DFT results

BaRh2Ge4S6 (Pbca), O substituting for S (O_S), Wyckoff position 8c at (0.01, 0.11, 0.96) / HSE06 hybrid DFT / ε(0/-2) − E_v: 1.53 eV / E_c − ε(0/-2): 0.53 eV
DyCoC2 (Amm2) / r2SCAN meta-GGA / first (lowest) plasmon energy: 16.21 eV / width of the hyperbolic region: 0.27 eV
La2Rh3IrGe4 (P-4m2), 193Ir Mössbauer spectroscopy / r2SCAN meta-GGA / electric quadrupole splitting at the iridium nucleus: -1.03 mm/s / electric field gradient (EFG) V_zz at iridium nuclei: -6.71 ×10²¹ V/m² / η_Q(Ir): 0.00
ScHfFeCo (P4mm) / r²SCAN + spin-orbit coupling / magnetic anisotropy constant K: 0.83 MJ/m³ / magnetocrystalline anisotropy (MCA): 0.16 meV per magnetic atom
Sr2CoTaO6 (Fm-3m), at 600 kelvin / r²SCAN+U / median mean free path of heat-carrying phonons: 2.3 nm / median heat-carrier speed: 3.5 km/s / median relaxation time of heat-carrying phonons: 0.64 ps
Sc2Au (Pnma) / r2SCAN meta-GGA / width of the hyperbolic region: 0.00 eV
SrCaMgAsP (Cmc21), n-type conduction / HSE06 + spin-orbit coupling / maximum S²σ/τ at 300 K for abs(S) ≥ 100 μV/K: 3.8 ×10¹⁰ W/(m K² s)
Cu2ZnSnSe3S (P1), Mn substituting for Sn (Mn_Sn), under the most favorable growth conditions for the defect / r²SCAN with HSE06 band edges (remark: further charges may be stable) / formation energy with the Fermi level at midgap: 1.36 eV
trigonal calcium magnesium nitride (0001)/hexagonal CaAgAs(0001) heterojunction / r²SCAN+rVV10 with HSE06 band edges (remark: this method missed its lab check) / barrier height for electrons going from the substrate to the film: 1.31 eV
Zr3IrPt2Al3 (P-62m) / r2SCAN meta-GGA / size of the Ir NMR quadrupolar coupling C_Q: 269 MHz / highest-frequency Ir NQR line: 134 MHz / electric field gradient (EFG) V_zz at platinum nuclei: -13.5 ×10²¹ V/m² / η_Q(Pt): 0.00
WPt5Cu2 (I4/mmm) / r2SCAN meta-GGA / size of the Cu NMR quadrupolar coupling C_Q: 0.272 MHz / highest-frequency Cu NQR line: 0.136 MHz
La2Ir4Sb3As (P-4m2) / r2SCAN meta-GGA (remark: metallic, and in good metals electrons carry most of the heat) / longitudinal sound velocity: 4.23 km/s / transverse wave speed c_T: 2.01 km/s / Debye velocity: 2.26 km/s / θ_Debye: 244 K / minimal lattice thermal conductivity (k_min): 0.60 W/(m·K)
melt-quenched amorphous Nb2O5, Ni in an interstitial position (Ni_i), mean across sites / HSE06 hybrid DFT (remark: this method failed its lab check; a learned potential made the glass; the carrier often lies away from the defect) / ε(+4/+3) − E_v: 1.74 eV / E_c − ε(+4/+3): 2.58 eV / ε(+4/+2) − E_v: 1.42 eV / E_c − ε(+4/+2): 2.89 eV
Hf2FeIr (P4/mmm) / r2SCAN meta-GGA / bulk-to-shear modulus ratio: 2.58
Cs3NaHg2F9 (P-3m1) / r2SCAN meta-GGA / spin-wave stiffness: 382 meV Å² / magnetic exchange stiffness (A_ex): 0.56 pJ/m
Hf2RhIr (Cmcm), 193Ir Mössbauer spectroscopy / r2SCAN meta-GGA / electric quadrupole splitting at the iridium nucleus: 2.65 mm/s / electric field gradient (EFG) V_zz at iridium nuclei: 15.1 ×10²¹ V/m² / η_Q(Ir): 0.95
melt-quenched amorphous Te-Sb-Ge (36 at.% Sb and 8 at.% Ge, balance Te) / r²SCAN with HSE06's shift (remark: a learned potential made the glass; this method failed a lab check: Tauc gap, between like materials) / computed Tauc gap energy E_T: 0.650 eV
Fe2Ni5Pt2 (C2/m) / r²SCAN + spin-orbit coupling / orbital moment of Fe with magnetisation in the [−0.06 0 1] direction: 0.052 μB / orbital moment of Pt with magnetisation in the [−0.06 0 1] direction: 0.065 μB / orbital moment of Fe with magnetisation in the [1 0 0.95] direction: 0.056 μB / orbital moment of Pt with magnetisation in the [1 0 0.95] direction: 0.066 μB
ZrAuZn (P-6m2), 197Au Mössbauer spectroscopy / r2SCAN meta-GGA / electric quadrupole splitting at the gold nucleus: 2.78 mm/s / electric field gradient (EFG) V_zz at gold nuclei: 26.3 ×10²¹ V/m² / η_Q(Au): 0.00
MnV4O12 (C2), at 300 kelvin / r²SCAN+U / lattice thermal conductivity (k_L): 1.5 W/(m·K) / isotope-pure lattice thermal conductivity (LTC): 1.5 W/(m·K) / κ_lat (grain size 100 nm): 1.4 W/(m·K) / thermal diffusivity α (lattice only): 0.68 mm²/s / anharmonic linewidth/frequency (heat-capacity-weighted, %): 3.1
Hf2MnIr (P4/mmm) / r2SCAN meta-GGA / energy above the ground-state hull: 66 meV per atom
ordered In0.5Ga2.5As2 (R3m), p-type carriers / HSE06 + spin-orbit coupling / thermoelectric power at 600 K and a carrier density of 1e+18 cm⁻³: 0 μV/K / thermoelectric power at 600 K and a carrier density of 1e+19 cm⁻³: 0 μV/K
IrSF (R3m) / r²SCAN+rVV10 / electric field gradient (EFG) V_zz at iridium nuclei: -2.27 ×10²¹ V/m² / η_Q(Ir): 0.00 / size of the Ir NMR quadrupolar coupling C_Q: 44.9 MHz / highest-frequency Ir NQR line: 22.4 MHz
cubic rubidium hexachlorostannate (110)/cubic Ca3BiN(110) heterojunction / r²SCAN+rVV10 with HSE06 band edges (remark: this method missed its lab check) / barrier height for holes going from the film to the substrate: -3.86 eV / barrier height for electrons going from the substrate to the film: -0.69 eV
AuCr4S8 (F-43m) / r2SCAN meta-GGA / bulk-to-shear modulus ratio: 3.85
Sr3TeS2 (Immm), interstitial Te, in the growth that favours it most / r²SCAN+rVV10 with HSE06 band edges / formation energy with the Fermi level at midgap: 2.24 eV
Ti4AuSnN2 (P-6m2) / r2SCAN meta-GGA / electric field gradient (EFG) V_zz at gold nuclei: -34.2 ×10²¹ V/m² / η_Q(Au): 0.00 / size of the Au NMR quadrupolar coupling C_Q: 453 MHz / highest-frequency Au NQR line: 226 MHz
VNiRhPt (I-4m2) / r²SCAN + spin-orbit coupling / orbital magnetic moment of vanadium with spins along [1 −1 0]: 0.007 μB / orbital magnetic moment of nickel with spins along [1 −1 0]: 0.031 μB / orbital magnetic moment of nickel with spins along [110]: 0.033 μB
Rb4NpO6 (R-3c) / HSE06 hybrid DFT / computed E_gap: 1.35 eV
Fe5Pd6Pt (Immm) / r2SCAN meta-GGA / electric field gradient (EFG) V_zz at platinum nuclei: -6.85 ×10²¹ V/m² / η_Q(Pt): 0.60
fcc copper(100)/orthorhombic palladium diselenide (001) stack / r²SCAN+rVV10 with HSE06 band edges (remark: this method failed a lab check: a barrier's change between two metals on one substrate) / E_c − E_F at the interface: 0.26 eV
Hf2Co2Al (Immm) / r2SCAN meta-GGA (remark: The state that began with all its spins parallel has lost its moments, and lies 2.8 meV per spin above this order in r2SCAN, which is far less than parallel spins do in the model. So its spins don't follow the model, and none of these values can be relied on) / antiferromagnetic transition temperature: 65 K / magnetic transition temperature from mean-field theory (MFT): 83 K / Curie–Weiss temperature: -73 K / magnon bandwidth: 220 meV / fastest spin-wave speed: 120 km/s